Computed values

Task: estimate the GGA-PBE result for Ru2CoSi6 (P-3m1, No. 164) (lattice parameters set to CoNi2Si6 values).
Answer: mean distance to the nearest neighbour 2.291 Å and mean distance from the Ru site to its 8 nearest neighbours 2.376 Å

Q: What does GGA-PBEsol give for GaTiO3 (R3c, No. 161)?
A: The volume is 10.2 Å³ per atom.